Calculated properties

compound, symmetry, theory, remark, energy of mixing from KCdSbCl6 and KCdSbBr6 in the P312 structure [meV/atom]
KCdSbBr5Cl, P1, HSE06 hybrid DFT, doubtful: it includes the strain energy of another functional's geometry, 0.335